Calculated properties

With DFT (PBEsol), we obtain for Cu2SnSiH12 in P-1 a density of states N(E) averaged over approximately E$_F$ ± 0.4 eV of 0.125 states/eV per atom.
Calculations on hexagonal cadmium telluride (sheared by +4.5% between the [0001] and [11$\bar{2}$0] axes) with HSE06 hybrid DFT yield an average electron effective mass of 0.10 m_e. In experiments on unstrained CdTe (zincblende, F-43m), the electron mass is 0.096 m_e (298 K).
With PET-OMAD-S (machine-learned potential), we obtain for CdIn2SnAs3P in Cm (Cm order with 50% unlike pairs) an atomic volume of 27 Å3/atom.
Calculations on TiCuFeAl in F$\bar{4}$3m, #216 with r2SCAN meta-GGA yield a bulk modulus of 174 GPa.
With SevenNet-l3i5 (machine-learned potential), we obtain for NbCrPt$_6$ in P4/mmm, #123 a bulk modulus of 212 GPa.
With r2SCAN meta-GGA, we obtain for CuIrAl10 in Pmmm an a-axis lattice constant of 2.843 angstrom, a unit-cell parameter b of 5.583 angstrom, a unit-cell edge length c of 11.41 angstrom, a density ρ of 4.819 g/cc, an average nearest-neighbor distance ⟨d$_{NN}$⟩ of 2.689 angstrom and a distance from copper to the closest atom in its first coordination shell of 2.587 angstrom.
Calculations on Hf$_4$ZrRh in P4/mmm, #123 (+1% [001] uniaxial strain) with PET-OMAD-S (machine-learned potential) yield an atomic volume of 20 Å3/atom.
With HSE06 hybrid DFT, we obtain for EuMg$_5$ in P6/mmm, #191 a net magnetization of 1.2 μB per atom.